First-principles data

Compound  Space group  Method  Result
CaZn3Ti4O12  Im-3  r2SCAN+U  ρ 4.99 g/cm³; formation energy with respect to competing phases 45 meV atom⁻¹
GaAl4Sb5  Imm2  r2SCAN meta-GGA  ρ 4.45 g/cm³; formation energy with respect to competing phases 1 meV atom⁻¹; E<sub>coh</sub> per atom 3.25 eV per atom